Simulation summary

With DFT-PBEsol, we obtain for rhombohedral Pb3CdSnS5 (R3m, rhombohedral) (remark: doubtful: the gap is so narrow that the bands may be inverted) a CBM effective mass of 0.14 mₑ.

With DFT (LDA), we obtain for Ag2Cu4BiAsSe8 (Amm2) (remark: doubtful: it includes the strain energy of another functional's geometry) a heat of formation of -0.07 eV/atom.

Calculations on a Se atom occupying a N lattice site in orthorhombic Hf3AlN (Cmcm, orthorhombic) (sublattice concentration 1/6) with DFT-HSE06 yield a DOS within ~0.4 eV of E_F of 0.355 states/eV per atom.

Calculations on hexagonal NiCu3 (P-6m2, hexagonal) with DFT-PBEsol yield an average volume per atom of 11.0 Å³/atom.

With DFT-HSE06, we obtain for Zr3CoNi2Al3 (P-62m) a bulk modulus of 150 GPa.

With r2SCAN+D3(BJ), we obtain for a Te atom occupying an I lattice site in orthorhombic SbSeI (Pnma, orthorhombic) (25% Te doping) a lattice parameter a of 8.920 Å, a unit-cell edge length b of 4.038 Å, a c of 10.55 Å, a doped-site bond distance d_avg, averaged over the 2 nearest neighbours of 2.902 Å and a relative change in mean atomic volume of -1.316 %.

Calculations on the (100) surface of NiAgCu5 (I4mm) (6.6 Å film) with DFT-r2SCAN yield a DOS within ~0.2 eV of E_F of 0.452 states/eV per atom.

Calculations on Ti5Ni6Al (Immm) with OFR2 yield a DOS within ~0.4 eV of E_F of 1.069 states/eV per atom.

Calculations on a neutral Sc vacancy (8-fold site) in Sc4Rh2CuZn (R-3m) (32-atom cell, from the pure elements) with DFT-HSE06 (remark: doubtful: it includes the strain energy of another functional's geometry) yield a ΔE_f of 2.27 eV.

Calculations on tetragonal Mg4RhAg (P4/mmm, tetragonal) with MS-PBEl yield a DOS within ~0.4 eV of E_F of 0.283 states/eV per atom.

With r2SCAN+D4, we obtain for the (110) surface of BSi2P (I-42d) (8.8 Å film) a specific surface energy of 2.07 J/m^2.

Calculations on cubic PbSO (P213, cubic) with WC (remark: doubtful: it includes the strain energy of another functional's geometry) yield a ΔE_mix vs. Pa-3 PbO2 and Pa-3 PbS2 of 243.3 meV per atom.

Calculations on a (100)-oriented surface of tetragonal NiTaO4 (I41md, tetragonal) (9.8 Å thick film) with DFT-PBEsol (remark: doubtful: two programs disagree under PBEsol) yield a magnetic moment per atom of 0.17 μB/atom.

Calculations on a Zn atom occupying a Li lattice site in rhombohedral K5LiSb2 (R-3m, rhombohedral) (sublattice concentration 1/4) with DFT-r2SCAN (remark: doubtful) yield a ΔE_sub of 1.10 eV.

With DFT-PBEsol, we obtain for a Ca atom occupying a Zn lattice site in kesterite Cu2ZnGeTe4 (sublattice concentration 1/4) a ΔE_sub of -1.08 eV.

Calculations on monoclinic MgZnSe2 (Pm, monoclinic) with DFT-r2SCAN yield a CBM effective mass of 0.17 mₑ.